DFT results

According to DFT (LDA), Be$_2$MgP$_2$(10$\bar{1}$1) (P$\bar{3}$m1, trigonal) (14.0 Å film) has an electron affinity of 3.41 eV. At the PBEsol+D3(BJ) level, the (010) surface of BaSiTe3 (P-1) (7.7 Å film) shows an electron affinity of 3.74 eV. At the DFT (LDA) level, HgBeS$_2$(010) (Pmn2$_1$, orthorhombic) (7.6 Å film) shows an electron affinity of 4.36 eV. According to DFT (r2SCAN), the (10-10) surface of K2Mg2Si2O7 (P-31m) (4.4 Å film) has an electron affinity of 0.83 eV. At the DFT (PBEsol) level, Mg$_3$SSe$_2$(010) (Cc, monoclinic) (18.6 Å film) shows an electron affinity of 3.47 eV. According to DFT (LDA), the (100) surface of GaO (Immm) (9.8 Å film) has an electron affinity of 4.38 eV. According to HISS, the (110) surface of ZnPo (F-43m) (6.7 Å film) has an electron affinity of 3.47 eV. According to AM05, AlCaSiH(11$\bar{2}$0) (P3m1, trigonal) (10.3 Å film) has an electron affinity of 3.68 eV. According to hybrid DFT (HSE06), a (010) slab of BiNa$_2$Fr (about 8 Å thick (on the ordered crystal's own axes)) (remark: doubtful: this k-mesh is coarse for a metal) has an electron affinity of 2.33 eV. According to MS-PBEl, TiTl$_2$LiCl$_6$(10$\bar{1}$0) (P$\bar{3}$m1, trigonal) (17.8 Å film) has an electron affinity of 3.66 eV. According to DFT (r2SCAN), a sheet of PtS2 has an electron affinity of 4.60 eV. At the HISS+SOC level, a freestanding sheet of Pt$_4$S$_3$Se$_3$Te$_2$ (Cm, monoclinic) (2 layers) (remark: doubtful: this k-mesh is coarse for a metal) shows an electron affinity of 5.28 eV. At the TASK level, a freestanding sheet of Pt$_4$S$_5$Te$_3$ (Pm, monoclinic) (1 layer) (remark: doubtful) shows an electron affinity of 3.97 eV. According to hybrid DFT (HSE06), Pb$_5$S$_2$Se$_3$(100) (Immm, orthorhombic) (8.5 Å film) has an electron affinity of 3.32 eV. At the DFT (r2SCAN) level, PtK$_2$As$_2$(100) (Cmcm, orthorhombic) (12.6 Å film) shows an electron affinity of 2.00 eV. At the r²SCAN+rVV10 level, ZnHg$_3$S$_4$(010) (Cm, monoclinic) (10.1 Å film) shows an electron affinity of 4.72 eV.